Calculations on lithium bromide [P6_3/mmc, hexagonal] (ε_biax = -3% in the (10-10) plane, all other strains zero) with PBE+SOC yield a strain-induced change in total energy of 7.949 meV/atom and a mean in-plane stress (negative in compression) of -2.192 GPa.
With GGA-PBEsol, we obtain for Ni7 Si4 [P-6m2, hexagonal] (+3% (0001) biaxial strain) an atomic volume of 11.6 Å³/atom.
Calculations on Al4 Au1 Cu1 [Cccm, orthorhombic] (+1.2% [100] uniaxial strain) with EAM (force field) yield a strain-induced change in total energy of 0.335 meV/atom and a uniaxial stress (+ tensile, − compressive) of 0.494 GPa.
With GGA-PBE, we obtain for Al2 Ga1 In1 O6 [R3, rhombohedral] a m_e* of 0.28 m_0.
Experimentally, unstrained BaTiO3 (cubic, Pm-3m) has a density of 6.02 g/cm³. With GGA-PBE, we obtain for cubic BTO (+2.4% (110) biaxial strain) a crystal density of 5.776 g cm⁻³, a nearest-neighbor distance averaged over all atoms of 2.184 Å, a shortest Ba–neighbor distance in the first coordination shell of 2.803 Å, a longest Ba–neighbour distance in the first coordination sphere of 2.908 Å and a strain perpendicular to the (110) plane of -1.290 %.
Calculations on 3R-LaCuO2 (-0.75% (0001) biaxial strain) with r²SCAN yield a strain-induced change in total energy of 1.097 meV/atom and a mean in-plane stress (negative in compression) of -1.305 GPa.
Calculations on K2ZrWO6 [P4/mmm] with GGA-PBE yield an atomic volume of 13.6 Å³/atom.
Calculations on ordered In0.5Ga0.5S [R3m, rhombohedral] with PBE+D3(BJ) yield an atomic volume of 23.7 Å³/atom.
Calculations on S1 Se1 W1 [P-3m1, trigonal] with PBE+D3(BJ) yield an atomic volume of 18.6 Å³/atom.
With GGA-PBE, we obtain for Nb2 S5 [Cmmm, orthorhombic] an atomic volume of 24.8 Å³/atom.
With GGA-PBE, we obtain for TaNbSe5 [I4mm] a ΔH_f of -0.30 eV atom⁻¹.
Calculations on Ga1 Li1 Ni1 [P-62m, hexagonal] with GGA-PBE yield a D(E) averaged from about 0.2 eV below to about 0.2 eV above E_F of 0.395 states/eV per atom.
With BLYP, we obtain for Cl6 Li1 Rb1 Sr2 [P4/mmm, tetragonal] (at p = 3 GPa) a m_e* of 0.58 m_0.
With PET-OMat-S (machine-learned potential), we obtain for Cu1 Ru1 Ta2 [P4mm, tetragonal] a bulk elastic modulus of 206 GPa.
With HSE, we obtain for orthorhombic NbPO5 [Pnma] a theoretical E_g of 3.79 eV.
With DFT-LDA, we obtain for In1 N3 Sc1 Y1 [P3m1, trigonal] an atomic volume of 12.4 Å³/atom.